{"formula": "aluminium nitride", "case": "Tc-for-Al substitution (Tc_Al), charge +2, spin 1, about C3v symmetry, nucleus: Al with 4 N at 1.86 to 1.96 Å, 3.18 Å from the atom with the most spin, mean of 6 alike", "xc": "r²SCAN on HSE06 geometries", "quadrupole coupling eQVzz/h of ²⁷Al [MHz]": 7.76, "net spin on the atom (in its Voronoi cell) [electrons]": 0.010}
{"formula": "alpha-aluminum(III) oxide", "sg": "R3̄c", "case": "Si-for-Al substitution complexed with a C-for-O substitution (Si_Al–C_O), charge 0, spin 1/2, about C1 symmetry, nucleus: Al with 5 O at 1.88 to 2.02 Å and 1 C at 1.92 Å, 1.92 Å from the atom with the most spin", "xc": "HSE", "quadrupole coupling eQVzz/h of ²⁷Al [MHz]": -13.1, "field-gradient asymmetry η": 0.19, "net spin on the atom (in its Voronoi cell) [electrons]": 0.013, "net s spin on the atom (in its PAW sphere) [electrons]": -0.002, "net d spin on the atom (in its PAW sphere) [electrons]": 0.004}